## F on O's site in amorphous InGaZnO4 of low density (5.53 g/cm³), mean over sites
HSE06 (relaxed in HSE06) results
remark: a learned potential made the glass; not checked against measurements; some of its traps are shallow in r2SCAN, and may ionise in a larger cell
transition level below conduction band (+1/-1): -0.46 eV